First-principles data

Task: estimate the LC-ωPBE-D3(BJ)/SMD//B3LYP-D4 result for H₃O⁺-mediated hydrolysis of the Si–N bond of the SiO_xN_y model cluster Si(OSiH₃)₂(OH)-NHSiH₃ in water (3 additional explicit water molecules, 1 M etchant, associative mechanism) (remark: this method missed its lab check; ωB97M-V's Si-N barriers are far below those from measured etch rates).
Answer: ΔG‡(25 °C, largest rise from reactants or any earlier minimum) 52.3 kJ/mol and log10 of the Eyring rate constant per bond (s⁻¹) at 25 °C and 1 M etchant 3.6

Q: What does ωB97M-V/SMD//B3LYP-D4 give for the aqueous cleavage of the Si-Cl bond of SiH(SiH3)2-Cl (a cluster model of silicon after a halogen's etch) by HF (3 further explicit waters, etchant at 1 mol/L, associative path) (remark: this method missed its lab check)?
A: The ΔG‡(25 °C, largest rise from reactants or any earlier minimum) is 32.6 kJ/mol, the log10 of the Eyring rate constant per bond (s⁻¹) at 25 °C and 1 M etchant is 7.1 and the log10 k_Eyring (second order, per bond, k in L mol⁻¹ s⁻¹, dilute limit, 25 °C) is 7.1.

Q: What does DLPNO-CCSD(T)/CBS//B3LYP-D4 plus ωB97M-V/SMD solvation give for the cleavage of the Si–H bond in Si(SiH₃)F₂-H (Si cluster model) by aqueous OH⁻ (3 additional explicit waters, etchant concentration 1 mol/L, associative mechanism, alternative to the lowest-energy path located) (remark: this method missed its lab check; rough, as a constrained structure stands in for a saddle)?
A: The ΔG‡(25 °C, largest rise from reactants or any earlier minimum) is 80.2 kJ/mol.

Q: What does PBE0-D3(BJ)/SMD//B3LYP-D4 give for the aqueous cleavage of the Ga-P bond of Ga(OH)2(H2O)-PH2 (a cluster model of GaP) by HF (6 further explicit waters, etchant at 1 mol/L, an alternative to the lowest path found, a path on which the metal first binds the new group) (remark: this method missed its lab check; the metal has fewer neighbors than in many solids, so may react far more easily than its film; the metal may hold too few waters; ωB97M-V's barriers on metals are below measured ones)?
A: The ΔG‡(25 °C, largest rise from reactants or any earlier minimum) is 73.3 kJ/mol.

Q: What does ωB97M-V/SMD//B3LYP-D4 give for H₃O⁺-mediated Sc–O bond hydrolysis in Sc(OH)F(H₂O)–OSc(OH)₂(H₂O) (Sc₂O₃ cluster model) in aqueous solution (hydrolysis in 1 M etchant with 3 extra explicit solvent waters) (remark: this method missed its lab check; the metal has fewer neighbors than in many solids, so may react far more easily than its film; the metal may hold too few waters; ωB97M-V's barriers on metals are below measured ones; forms with a further bridge, which can be much lower, were left out)?
A: The ΔG‡(25 °C, largest rise from reactants or any earlier minimum) is 60.3 kJ/mol and the log10 of the Eyring rate constant per bond (s⁻¹) at 25 °C and 1 M etchant is 2.2.

Task: estimate the PBE0-D3(BJ)/SMD//B3LYP-D4 result for the aqueous cleavage of the B-N bond of B(OH)2-NHBH2 (a cluster model of boron nitride) by HF with H3O⁺ (3 additional explicit water molecules, 1 M preassociated etchant, alternative associative pathway, not the lowest path found) (remark: this method missed its lab check).
Answer: ΔG‡(25 °C, largest rise from reactants or any earlier minimum) 64.7 kJ/mol

Q: What does ωB97M-V/SMD//B3LYP-D4 give for Si–N scission by HF₂⁻(aq) in SiH₃-NHSiH₃ (H-rich nitride/polysilazane cluster model) (3 additional explicit waters, etchant concentration 1 mol/L, associative mechanism, alternative to the lowest-energy path located) (remark: this method missed its lab check; rough, as a constrained structure stands in for a saddle; ωB97M-V's Si-N barriers are far below those from measured etch rates)?
A: The ΔG‡(25 °C, largest rise from reactants or any earlier minimum) is 52.7 kJ/mol.

Q: What does PBE0-D3(BJ)/SMD//B3LYP-D4 give for the aqueous cleavage of the Ta-O bond of TaO(OH)2-OTaO(OH)2 (a cluster model of Ta2O5) by acid hydrolysis with H3O⁺ (6 further explicit waters, etchant at 1 mol/L, hydrolysis) (remark: this method missed its lab check; the metal has fewer neighbors than in many solids, so may react far more easily than its film; the metal may hold too few waters; ωB97M-V's barriers on metals are below measured ones; forms with a further bridge, which can be much lower, were left out)?
A: The ΔG‡(25 °C, largest rise from reactants or any earlier minimum) is 85.3 kJ/mol and the log10 of the Eyring rate constant per bond (s⁻¹) at 25 °C and 1 M etchant is -2.2.

Task: estimate the DLPNO-CCSD(T)/CBS//B3LYP-D4 plus ωB97M-V/SMD solvation result for the aqueous cleavage of the Si-O bond of Si(OSiH3)2(OH)-OSiH3 (a cluster model of SiO2) by HF (3 further explicit waters, etchant at 1 mol/L, associative path) (remark: this method missed its lab check).
Answer: ΔG‡(25 °C, largest rise from reactants or any earlier minimum) 72.9 kJ/mol and log10 of the Eyring rate constant per bond (s⁻¹) at 25 °C and 1 M etchant 0.0

Task: estimate the LC-ωPBE-D3(BJ)/SMD//B3LYP-D4 result for the reaction of H₂O₂ with GeF₃–OGe(OH)₃ (model compound for GeO₂) in water that cleaves the Ge–O linkage but not the reagent's O–O bond (3 additional explicit water molecules, 1 M etchant, associative mechanism) (remark: this method missed its lab check).
Answer: ΔG‡(25 °C, largest rise from reactants or any earlier minimum) 40.2 kJ/mol and log10 of the Eyring rate constant per bond (s⁻¹) at 25 °C and 1 M etchant 5.7

Q: What does PBE0-D3(BJ)/SMD//B3LYP-D4 give for the aqueous cleavage of the Si-O bond of Si(OH)2F-OSi(OH)3 (a cluster model of SiO2) by water (helped by H2PO4⁻) (3 further explicit waters, etchant at 1 mol/L, an alternative to the lowest path found, associative path) (remark: this method missed its lab check)?
A: The ΔG‡(25 °C, largest rise from reactants or any earlier minimum) is 66.6 kJ/mol.

Task: estimate the LC-ωPBE-D3(BJ)/SMD//B3LYP-D4 result for NH₂O⁻-induced Si–Si cleavage of Si(SiH₃)₂(OH)-SiH₃ in water (cluster model for Si) (3 additional explicit water molecules, 1 M etchant, associative mechanism) (remark: this method missed its lab check).
Answer: ΔG‡(25 °C, largest rise from reactants or any earlier minimum) 56.2 kJ/mol and log10 of the Eyring rate constant per bond (s⁻¹) at 25 °C and 1 M etchant 2.9

Q: What does PBE0-D3(BJ)/SMD//B3LYP-D4 give for the aqueous cleavage of the Ti-O bond of Ti(OH)3-OSi(OH)3 (a cluster model of a silicate of Ti) by HF (3 further explicit waters, etchant at 1 mol/L, a path on which the metal first binds the new group) (remark: this method missed its lab check; the metal has fewer neighbors than in many solids, so may react far more easily than its film; the metal may hold too few waters; ωB97M-V's barriers on metals are below measured ones; forms with a further bridge, which can be much lower, were left out)?
A: The ΔG‡(25 °C, largest rise from reactants or any earlier minimum) is 32.6 kJ/mol and the log10 of the Eyring rate constant per bond (s⁻¹) at 25 °C and 1 M etchant is 7.1.

Task: estimate the LC-ωPBE-D3(BJ)/SMD//B3LYP-D4 result for the aqueous cleavage of the Si-O bond of Si(OH)3-OGe(OH)3 (a cluster model of SiGe's oxide) by H3PO4 (3 further explicit waters, etchant at 1 mol/L, associative path) (remark: this method missed its lab check).
Answer: ΔG‡(25 °C, largest rise from reactants or any earlier minimum) 63.8 kJ/mol and log10 of the Eyring rate constant per bond (s⁻¹) at 25 °C and 1 M etchant 1.6

Q: What does PBE0-D3(BJ)/SMD//B3LYP-D4 give for the HF-induced splitting of the Si–N bond in a water-solvated silicon nitride cluster (Si(OH)₃-NHSiF₃) (3 additional explicit waters, etchant concentration 1 mol/L, associative mechanism, alternative to the lowest-energy path located) (remark: this method missed its lab check; ωB97M-V's Si-N barriers are far below those from measured etch rates)?
A: The ΔG‡(25 °C, largest rise from reactants or any earlier minimum) is 59.4 kJ/mol.

Q: What does ωB97M-V/SMD//B3LYP-D4 give for the aqueous cleavage of the Si-O bond of Si(OH)3-OAl(OH)2(H2O) (a cluster model of a silicate of Al) by HF with H3O⁺ (3 further explicit waters, etchant at 1 mol/L, its parts already together, associative path) (remark: this method missed its lab check; the metal has fewer neighbors than in many solids, so may react far more easily than its film; the metal may hold too few waters; forms with a further bridge, which can be much lower, were left out)?
A: The ΔG‡(25 °C, largest rise from reactants or any earlier minimum) is 61.6 kJ/mol and the common logarithm of the transition-state theory (TST) rate per bond per second with 1 molar pre-associated etchant at 25 °C is 2.0.